Calculated properties

We ran hybrid DFT (HSE06) on a silver-on-titanium substitution (AgTi) in tetragonal SrTiO₃ (charge -1, spin 1, about C1 symmetry, nucleus: Ti with 6 O at 1.88 to 2.05 Å, 3.93 Å from the atom with the most spin, mean of 2 alike) (remark: not checked against measurements; some of the distortion may be the host's own) and found that its ⁴⁷Ti quadrupolar coupling constant is -21.8 MHz and its EFG asymmetry parameter η is 0.21.